At the PET-OMat-S (machine-learned potential) level, the neutral N vacancy (V<sub>N</sub>) in Al3 Ga1 N4 (space group P-43m) (32-atom cell, chemical potentials of the pure elements) shows a formation energy E<sub>f</sub> of 3.89 eV.
Experimentally, Al (fcc, Fm-3m) has a vacancy formation energy of 0.67 eV (weighted average of published experiments). At the MACE-MPA-0 (machine-learned potential) level, a neutral vacancy (V<sub>Al</sub>) in hcp Al (space group P6<sub>3</sub>/mmc) (36-atom cell, chemical potentials of the pure elements) shows a formation energy E<sub>f</sub> of 0.63 eV.
According to SevenNet-l3i5 (machine-learned potential), the neutral O vacancy (V<sub>O</sub>) (site 1 of 2) in Ge1 O4 Si1 (space group C222<sub>1</sub>) (24-atom cell, chemical potentials of the pure elements) has a formation energy E<sub>f</sub> of 4.02 eV.
At the optB88-vdW level, neutral antisite Pd on the Pt sublattice (Pd<sub>Pt</sub>) (site 2 of 2) in Ni1 Pd2 Pt1 Si4 (space group Pm) (32-atom cell, chemical potentials of the pure elements) (remark: doubtful: it includes the strain energy of another functional's geometry) shows a formation energy E<sub>f</sub> of 0.26 eV.
At the vdW-DF-cx level, the neutral O vacancy (V<sub>O</sub>) (next to 5 Mg and 1 Zn) in Mg5 O7 Zn2 (space group C2/m) (56-atom cell, chemical potentials of the pure elements) (remark: doubtful: it includes the strain energy of another functional's geometry) shows a formation energy E<sub>f</sub> of 6.55 eV.
At the TPSS level, a neutral Sb vacancy in TaFeSb (space group I-4m2) (under -0.5% of biaxial strain in the (001) plane (on the ordered crystal's own axes), 24-atom cell, from the pure elements) (remark: doubtful: it includes the strain energy of another functional's geometry) shows a formation energy E<sub>f</sub> of 6.00 eV.
According to r²SCAN, a neutral H interstitial defect (H<sub>i</sub>) in layered hexagonal AlN (48-atom simulation cell, N-rich chemical potentials) (remark: doubtful: it includes the strain energy of another functional's geometry) has a formation energy E<sub>f</sub> of 3.16 eV.
According to r²SCAN, a neutral Tl interstitial in PtTl2 (space group I4/mcm) (24-atom cell, Tl-rich) (remark: doubtful) has a formation energy E<sub>f</sub> of 2.30 eV.
According to PET-OMat-S+D3(BJ) (machine-learned potential), the neutral Cd vacancy (V<sub>Cd</sub>) in Cd1 Mg1 S4 Zn2 (space group P3m1) (32-atom cell, chemical potentials of the pure elements) has a formation energy E<sub>f</sub> of 3.57 eV.
According to PET-MAD-S 1.6 (machine-learned potential), the neutral Mo vacancy (V<sub>Mo</sub>) (site 2 of 3) in Mo3 S1 Te7 W1 (space group Pm) (48-atom cell, chemical potentials of the pure elements) (remark: doubtful: it includes the strain energy of another functional's geometry) has a formation energy E<sub>f</sub> of 2.13 eV.
At the GGA-PBE level, the neutral Hf vacancy (V<sub>Hf</sub>) (site 2 of 2) in Hf3 O8 Zr1 (space group P2/m) (24-atom cell, chemical potentials of the pure elements) shows a formation energy E<sub>f</sub> of 17.01 eV.
According to AM05, a neutral Kr interstitial defect (Kr<sub>i</sub>) in C4 Ge1 Si3 Sn2 (space group Cm) (30-atom cell, chemical potentials of the pure elements) (remark: doubtful: it includes the strain energy of another functional's geometry) has a formation energy E<sub>f</sub> of 5.52 eV.
At the AM05 level, a neutral Na-on-K antisite in KNaLi2Se2 (space group P4mm) (24-atom cell, from the pure elements) (remark: doubtful: it includes the strain energy of another functional's geometry) shows a formation energy E<sub>f</sub> of 0.19 eV.
According to GGA-PBE, the neutral O vacancy (V<sub>O</sub>) in tetragonal HfO<sub>2</sub> (biaxially strained by +1% in the (001) plane, supercell of 24 atoms, hafnium-rich) has a formation energy E<sub>f</sub> of 0.93 eV.
According to SevenNet-0 (machine-learned potential), a neutral C interstitial in rock-salt TaC (space group Fm-3m) (32-atom cell, C-rich) has a formation energy E<sub>f</sub> of 3.94 eV.
At the PET-OMat-S (machine-learned potential) level, the neutral Se vacancy (V<sub>Se</sub>) in 1T-TiSe<sub>2</sub> (space group P-3m1) (27-atom simulation cell, Ti-rich chemical potentials) (remark: doubtful: it includes the strain energy of another functional's geometry) shows a formation energy E<sub>f</sub> of 0.05 eV.
According to SevenNet-0 (machine-learned potential), the neutral Na vacancy (V<sub>Na</sub>) in Cd3 Na1 (space group Fm-3m) (32-atom simulation cell, Cd-rich chemical potentials) has a formation energy E<sub>f</sub> of -0.18 eV.
According to PET-OMat-S (machine-learned potential), neutral antisite Ge on the Sn sublattice (Ge<sub>Sn</sub>) in Ge3 Sn1 (space group P-4m2) (32-atom simulation cell, Sn-rich chemical potentials) has a formation energy E<sub>f</sub> of -0.15 eV.
At the MACE-MPA-0 (machine-learned potential) level, neutral antisite Ge on the Si sublattice (Ge<sub>Si</sub>) (site 7 of 7) in Ge3 Si7 Sn2 (space group P3m1) (36-atom cell, chemical potentials of the pure elements) shows a formation energy E<sub>f</sub> of -0.09 eV.
At the GGA-PBE level, a neutral H interstitial defect (H<sub>i</sub>) in Hf1 Te2 (space group P-3m1) (27-atom simulation cell, Hf-rich chemical potentials) (remark: doubtful: it includes the strain energy of another functional's geometry) shows a formation energy E<sub>f</sub> of 0.54 eV.
According to PET-MAD-S 1.6 (machine-learned potential), the neutral Y vacancy (V<sub>Y</sub>) in Se1 Y1 (space group I4/mmm) (biaxially strained by -2% in the (001) plane, supercell of 32 atoms, yttrium-rich) has a formation energy E<sub>f</sub> of 0.44 eV.
Experiment gives Te (P3121) a vacancy formation energy of 0.8 eV (single crystal, approximate, from quenched-in acceptor concentration attributed to vacancies, quenching). At the PBE+D3(BJ) level, a neutral vacancy (V<sub>Te</sub>) in trigonal Te (27-atom cell, chemical potentials of the pure elements) (remark: doubtful) shows a formation energy E<sub>f</sub> of 0.81 eV.
According to RPBE, the neutral Te vacancy (V<sub>Te</sub>) in a sheet of Hf3 S2 Se2 Te2 (27-atom cell, chemical potentials of the pure elements) (remark: doubtful: it includes the strain energy of another functional's geometry) has a formation energy E<sub>f</sub> of 2.13 eV.
According to vdW-DF-cx, a neutral Sb vacancy (site 2 of 3) in In3GaPSb3 (space group Pmm2) (32-atom cell, from the pure elements) (remark: doubtful: it includes the strain energy of another functional's geometry) has a formation energy E<sub>f</sub> of 1.94 eV.